{"compound": "amorphous In-Ga-Zn oxide (In:Ga:Zn = 5:1:6)", "system": "In atom (bonded to 5 O; to 6 O without the defect; 3.27 Å from the defect) at an O vacancy holding two H (charge +2; as one H on metal and a hydroxyl; the missing O was bonded to 2 In and 1 Ga; nearest metals Ga at 1.7 Å, In at 2.1 Å, Zn at 3.2 Å, In at 3.3 Å and Zn at 3.4 Å)", "method": "r²SCAN", "remark": "not checked against measurements; a learned potential made the glass; without the cell's charged background, about 0.2 eV higher per unit of positive charge; with the core hole its sign may differ", "initial-state In 1s binding-energy shift (relative to its element's mean in the defect-free film) [eV]": 0.41, "initial-state In 1s binding-energy shift (relative to the same atom without the defect) [eV]": -0.12}
{"compound": "amorphous InGaZnO4 (a-InGaZnO4)", "system": "In atom (bonded to 5 O; 3.20 Å from the defect) at an O vacancy holding two H (charge +2; as one H on metal and a hydroxyl; the missing O was bonded to 1 In, 1 Ga and 1 Zn; nearest metals Zn at 1.9 Å, Ga at 2.0 Å, In at 2.5 Å, Ga at 2.7 Å and Ga at 3.1 Å)", "method": "r²SCAN", "remark": "not checked against measurements; a learned potential made the glass; without the cell's charged background, about 0.2 eV higher per unit of positive charge; with the core hole its sign may differ", "initial-state In 1s binding-energy shift (relative to its element's mean in the defect-free film) [eV]": 0.65, "initial-state In 1s binding-energy shift (relative to the same atom without the defect) [eV]": -0.08}
{"compound": "a-In–Ga–Zn–O with cation ratio In:Ga:Zn = 2:1:1", "system": "In atom (bonded to 6 O; 3.02 Å from the defect) at interstitial H (charge -1; as H on metal; nearest metals Ga at 1.9 Å, In at 2.0 Å, Zn at 2.5 Å, In at 3.0 Å and In at 3.1 Å)", "method": "r²SCAN", "remark": "not checked against measurements; a learned potential made the glass; usually not the lowest form at this charge; without the cell's charged background, about 0.2 eV higher per unit of positive charge; with the core hole its sign may differ", "initial-state In 1s binding-energy shift (relative to its element's mean in the defect-free film) [eV]": -0.38, "initial-state In 1s binding-energy shift (relative to the same atom without the defect) [eV]": -0.02}
{"compound": "amorphous In-Zn oxide (In:Zn = 5:1)", "system": "In atom (bonded to 5 O and 1 H; to 5 O without the defect; 1.92 Å from the defect) at interstitial H (charge -1; as H on metal; nearest metals In at 1.9 Å, In at 1.9 Å, In at 2.1 Å, In at 3.0 Å and In at 3.2 Å)", "method": "r²SCAN", "remark": "not checked against measurements; a learned potential made the glass; usually not the lowest form at this charge; without the cell's charged background, about 0.2 eV higher per unit of positive charge; with the core hole its sign may differ", "initial-state In 1s binding-energy shift (relative to its element's mean in the defect-free film) [eV]": 0.08, "initial-state In 1s binding-energy shift (relative to the same atom without the defect) [eV]": -0.04}
{"compound": "amorphous oxide of In and Zn in the atomic ratio 1:2", "system": "In atom (bonded to 5 O and 1 H; to 6 O without the defect; 2.17 Å from the defect) at an O vacancy holding two H (charge 0; as two H on metals; the missing O was bonded to 2 In and 2 Zn; nearest metals Zn at 1.9 Å, In at 2.1 Å, In at 2.2 Å, Zn at 3.0 Å and Zn at 3.3 Å)", "method": "r²SCAN", "remark": "not checked against measurements; a learned potential made the glass; with the core hole its sign may differ", "initial-state In 1s binding-energy shift (relative to its element's mean in the defect-free film) [eV]": 0.35, "initial-state In 1s binding-energy shift (relative to the same atom without the defect) [eV]": 0.48}
{"compound": "a-In–Ga–Zn–O with cation ratio In:Ga:Zn = 1:2:1", "system": "In atom (bonded to 5 O; 2.65 Å from the defect) at interstitial H (charge -1; as a hydroxyl; nearest metals Zn at 2.3 Å, Zn at 2.4 Å, Ga at 2.5 Å, In at 2.7 Å and In at 3.0 Å)", "method": "r²SCAN", "remark": "not checked against measurements; a learned potential made the glass; metals trap two of the electrons, and in HSE06 such forms are almost never as stable as charge +1; without the cell's charged background, about 0.2 eV higher per unit of positive charge; with the core hole its sign may differ", "initial-state In 1s binding-energy shift (relative to its element's mean in the defect-free film) [eV]": 0.17, "initial-state In 1s binding-energy shift (relative to the same atom without the defect) [eV]": -0.18}
{"compound": "amorphous In-Ga-Zn oxide (In:Ga:Zn = 2:3:1)", "system": "In atom (bonded to 6 O; 3.57 Å from the defect) at an O vacancy holding one H (charge +1; as H on metal; the missing O was bonded to 1 In and 2 Ga; nearest metals Ga at 2.0 Å, In at 2.0 Å, Ga at 2.4 Å, Ga at 3.5 Å and Zn at 3.5 Å)", "method": "r²SCAN", "remark": "not checked against measurements; a learned potential made the glass; without the cell's charged background, about 0.2 eV higher per unit of positive charge; with the core hole its sign may differ", "initial-state In 1s binding-energy shift (relative to its element's mean in the defect-free film) [eV]": -0.12, "initial-state In 1s binding-energy shift (relative to the same atom without the defect) [eV]": -0.06}
{"compound": "a-In–Ga–Zn–O with cation ratio In:Ga:Zn = 1:1:4", "system": "In atom (bonded to 6 O; 2.57 Å from the defect) at interstitial H (charge -1; as a hydroxyl; nearest metals In at 2.4 Å, Zn at 2.5 Å, In at 2.6 Å, Zn at 2.6 Å and Ga at 3.5 Å)", "method": "r²SCAN", "remark": "not checked against measurements; a learned potential made the glass; it may ionize in a larger cell; metals trap two of the electrons, and in HSE06 such forms are almost never as stable as charge +1; without the cell's charged background, about 0.2 eV higher per unit of positive charge; with the core hole its sign may differ", "initial-state In 1s binding-energy shift (relative to its element's mean in the defect-free film) [eV]": -0.53, "initial-state In 1s binding-energy shift (relative to the same atom without the defect) [eV]": -0.15}
{"compound": "a-In–Ga–Zn–O with cation ratio In:Ga:Zn = 1:3:2", "system": "In atom (bonded to 4 O and 1 H; to 5 O without the defect; 1.99 Å from the defect) at an O vacancy holding two H (charge +2; as one H on metal and a hydroxyl; the missing O was bonded to 2 In, 1 Ga and 1 Zn; nearest metals Ga at 1.7 Å, In at 2.2 Å, Zn at 2.6 Å, In at 2.7 Å and Ga at 3.7 Å)", "method": "r²SCAN", "remark": "not checked against measurements; a learned potential made the glass; without the cell's charged background, about 0.2 eV higher per unit of positive charge; with the core hole its sign may differ", "initial-state In 1s binding-energy shift (relative to its element's mean in the defect-free film) [eV]": 0.89, "initial-state In 1s binding-energy shift (relative to the same atom without the defect) [eV]": 0.57}
{"compound": "a-In–Ga–Zn–O with cation ratio In:Ga:Zn = 10:1:1", "system": "In atom (bonded to 6 O; to 5 O without the defect; 3.45 Å from the defect) at an O vacancy (charge +2; the missing O was bonded to 3 In; nearest metals In at 2.1 Å, In at 2.3 Å, In at 2.5 Å, In at 2.9 Å and In at 3.4 Å)", "method": "r²SCAN", "remark": "not checked against measurements; a learned potential made the glass; without the cell's charged background, about 0.2 eV higher per unit of positive charge; with the core hole its sign may differ", "initial-state In 1s binding-energy shift (relative to its element's mean in the defect-free film) [eV]": -0.16, "initial-state In 1s binding-energy shift (relative to the same atom without the defect) [eV]": 0.40}
{"compound": "a-In–Ga–Zn–O with cation ratio In:Ga:Zn = 3:1:2", "system": "In atom (bonded to 6 O; to 5 O without the defect; 3.97 Å from the defect) at interstitial H (charge -1; as a hydroxyl; nearest metals Ga at 2.5 Å, In at 2.8 Å, Zn at 2.8 Å, Zn at 3.2 Å and Ga at 3.3 Å)", "method": "r²SCAN", "remark": "not checked against measurements; a learned potential made the glass; it may ionize in a larger cell; metals trap two of the electrons, and in HSE06 such forms are almost never as stable as charge +1; without the cell's charged background, about 0.2 eV higher per unit of positive charge; with the core hole its sign may differ", "initial-state In 1s binding-energy shift (relative to its element's mean in the defect-free film) [eV]": -0.14, "initial-state In 1s binding-energy shift (relative to the same atom without the defect) [eV]": 0.10}
{"compound": "a-In–Ga–Zn–O with cation ratio In:Ga:Zn = 4:2:3", "system": "In atom (bonded to 5 O; 3.73 Å from the defect) at an O vacancy holding one H (charge +1; as H on metal; the missing O was bonded to 1 In, 1 Ga and 2 Zn; nearest metals Zn at 1.9 Å, Zn at 2.0 Å, Ga at 2.9 Å, Ga at 3.0 Å and In at 3.7 Å)", "method": "r²SCAN", "remark": "not checked against measurements; a learned potential made the glass; includes a lasting rearrangement of the glass; without the cell's charged background, about 0.2 eV higher per unit of positive charge; with the core hole its sign may differ", "initial-state In 1s binding-energy shift (relative to its element's mean in the defect-free film) [eV]": 0.67, "initial-state In 1s binding-energy shift (relative to the same atom without the defect) [eV]": 0.04}
{"compound": "amorphous oxide of In and Ga in the atomic ratio 1:1", "system": "In atom (with a share of the trapped electrons; neighbours O at 2.06, 2.11 and 2.17 Å; nearest metal In at 2.70 Å; 5.11 Å from the defect) at interstitial H (charge -1; as a hydroxyl; nearest metals In at 2.6 Å, In at 2.7 Å, Ga at 2.8 Å, In at 2.8 Å and In at 3.0 Å)", "method": "r²SCAN", "remark": "not checked against measurements; a learned potential made the glass; the structure isn't a minimum in HSE06; metals trap two of the electrons, and in HSE06 such forms are almost never as stable as charge +1; includes a lasting rearrangement of the glass; without the cell's charged background, about 0.2 eV higher per unit of positive charge; with the core hole its sign may differ", "initial-state In 1s binding-energy shift (relative to its element's mean in the defect-free film) [eV]": -0.50, "initial-state In 1s binding-energy shift (relative to the same atom without the defect) [eV]": -0.01}
{"compound": "amorphous In-Ga oxide (In:Ga = 3:1)", "system": "In atom (bonded to 5 O; 3.47 Å from the defect) at interstitial H (charge -1; as H on metal; nearest metals Ga at 1.5 Å, Ga at 3.0 Å, In at 3.0 Å, Ga at 3.1 Å and Ga at 3.2 Å)", "method": "r²SCAN", "remark": "not checked against measurements; a learned potential made the glass; usually not the lowest form at this charge; without the cell's charged background, about 0.2 eV higher per unit of positive charge; with the core hole its sign may differ", "initial-state In 1s binding-energy shift (relative to its element's mean in the defect-free film) [eV]": -0.02, "initial-state In 1s binding-energy shift (relative to the same atom without the defect) [eV]": -0.03}
{"compound": "amorphous In2O3 (a-In2O3)", "system": "In atom (bonded to 5 O; 3.02 Å from the defect) at an O vacancy holding two H (charge 0; as two H on metals; the missing O was bonded to 4 In; nearest metals In at 2.0 Å, In at 2.1 Å, In at 2.9 Å, In at 3.2 Å and In at 3.6 Å)", "method": "r²SCAN", "remark": "not checked against measurements; a learned potential made the glass; the structure isn't a minimum in HSE06; with the core hole its sign may differ", "initial-state In 1s binding-energy shift (relative to its element's mean in the defect-free film) [eV]": 0.22, "initial-state In 1s binding-energy shift (relative to the same atom without the defect) [eV]": 0.32}
{"compound": "amorphous In-Ga-Zn oxide (In:Ga:Zn = 1:4:1)", "system": "In atom (with a share of the trapped electrons; neighbours O at 2.09, 2.14, 2.24, 2.31 and 2.59 Å; nearest metal In at 2.82 Å; 3.92 Å from the defect) at interstitial H (charge -1; as a hydroxyl; nearest metals Ga at 2.4 Å, Ga at 2.5 Å, In at 2.6 Å, Ga at 2.7 Å and In at 2.9 Å)", "method": "r²SCAN", "remark": "not checked against measurements; a learned potential made the glass; metals trap two of the electrons, and in HSE06 such forms are almost never as stable as charge +1; includes a lasting rearrangement of the glass; without the cell's charged background, about 0.2 eV higher per unit of positive charge; with the core hole its sign may differ", "initial-state In 1s binding-energy shift (relative to its element's mean in the defect-free film) [eV]": 0.03, "initial-state In 1s binding-energy shift (relative to the same atom without the defect) [eV]": 0.09}